Calculated properties

(110) CuAg4 surface (space group P4/mmm), 6.1 Å thick
functional: LDA
density of states within about 0.2 eV of the Fermi level: 0.318 states/eV per atom

Ru3NbTaTi (space group P4mm), Sc at the Ta position (ScTa), substituted fraction x = 1/4
functional: r²SCAN
lattice constant a: 3.096 Å
lattice constant c: 9.583 Å
mean distance from the doped site to its 8 nearest neighbours: 2.708 Å
change in volume per atom: -0.254 %

(001) TiZrO4 surface (space group P21), 15.3 Å thick
functional: HSE06
electron affinity: 1.27 eV

OsKF6 (space group R-3m)
functional: r²SCAN
lattice constant a: 7.520 Å
lattice constant c: 7.336 Å
density: 4.761 g/cm³
mean distance to the nearest neighbour: 2.014 Å
mean distance from K to its 12 nearest neighbours: 2.888 Å

V3S4 (space group P63/m), Ti substituting for V, 1 in 12
functional: PBEsol+DMFT
largest lasting moment of a d shell in the paramagnet: 0.579 μB
largest instantaneous moment of a d shell: 1.920 μB

Ga2ZnCuLa (space group I-4m2), neutral antisite Cu on the Ga sublattice (CuGa), cell size N_atoms = 25
functional: LDA
density of states within about 0.4 eV of the Fermi level: 0.494 states/eV per atom

AgYS2, (001) thin film, ~12 Å thick, indexed on the ordered crystal's axes, outermost S replaced by O
functional: HSE06
ionization energy: 3.85 eV

(110) Zn5TiZr4 surface (space group P4/mmm), 9.2 Å thick
functional: GGA-PBEsol
surface energy: 1.92 J/m2

CdBaS2O8 (space group P-1)
functional: r²SCAN
lattice constant a: 5.004 Å
lattice constant b: 5.004 Å
lattice constant c: 8.020 Å
density: 4.522 g/cm³
mean distance to the nearest neighbour: 1.667 Å
mean distance from S to its 4 nearest neighbours: 1.479 Å

IrY3 (space group Pnma)
functional: GGA-PBEsol
energy of formation: -0.54 eV/atom

HgPb2F6 (space group Immm)
functional: r²SCAN
theoretical band gap: 3.18 eV

Au7InSn2Sb2 (space group Fmmm)
functional: r²SCAN
lattice constant a: 5.837 Å
lattice constant b: 5.839 Å
lattice constant c: 32.52 Å

ZrNb3Al2C2 (space group P3m1), B substituting for C (next to 3 Nb and 3 Zr), 1 in 8
functional: PET-OMat-S (machine-learned potential)
substitution energy: 0.84 eV

Ru2TaTi3 (space group P4/mmm)
functional: GGA-PBEsol
remark: without LO-TO splitting
top optical phonon: 345 cm-1

Cs2AuBr7 (space group I4/mmm), (100) surface, 8.0 Å film
functional: HSE06
mean distance to the nearest neighbour: 2.738 Å
distance between the film's outermost nuclei: 7.389 Å
shortest distance between two atoms: 2.447 Å

Ni2PtPdSi4 (space group Pm)
functional: LAK
density of states within about 0.4 eV of the Fermi level: 0.297 states/eV per atom